Simulation summary

tetragonal InTi2Sb3 in P-4m2 by r2SCAN => e-ph resistivity at 300 K (I ∥ ab) 38.52 μΩ-cm, c-axis electron-phonon resistivity at 300 K 187.5 μΩ-cm, EPC constant λ 0.515, electron mean free path (EMFP) at 300 K 4.606 nm
triclinic SnIn2Te2S3 in P1 by PBEsol (remark: doubtful) => hole conductivity effective mass (directional harmonic mean) 0.461 m₀
rhombohedral BiTaLi2O6 in R3 by rev-vdW-DF2 => ΔHf -2.13 eV atom⁻¹
rhombohedral CdCa2SeO6 in R-3 by PET-OMat-S (machine-learned potential) => V/N 12.6 Å³/atom
hexagonal VYB4 in P6/mmm by PBEsol => V/N 9.5 Å³/atom
orthorhombic Zn2Hg2CdS5 in Imm2 by PET-OMAD-S (machine-learned potential) => V/N 22.6 Å³/atom
tetragonal InCaSr2N in P4/mmm by PBEsol => ΔHf -0.57 eV atom⁻¹
monoclinic BiLaRb2Te4 in P2/m by r2SCAN => V/N 40.4 Å³/atom
tetragonal ZrV2Mg2 in I4/mmm by HSE06 (remark: not the ground state; doubtful) => N(E) within ~0.2 eV of EF 0.616 states/eV per atom
LiCu3 in Pm-3m by HSE06 => lowest q = 0 optical phonon frequency ν_opt (minus sign if imaginary) 159.3 cm⁻¹
hexagonal TlY2RbS4 in P-6m2 by PBEsol+SOC => bulk modulus K 49 GPa
In3BN4 in P-43m, at 3 GPa by PBEsol => V/N 12.2 Å³/atom